zinc-blende SiC, carbon-on-silicon antisite defect complexed with a carbon-on-silicon antisite defect (C_Si–C_Si), 3C polytype, charge state +1, point group Cs by PBEsol at r²SCAN's lattice => average C–C bond length over 3 neighbors, for the defect's C with the shorter nearest-C distance 1.537 Å, d(C–C), 4th shortest at the defect 1.568 Å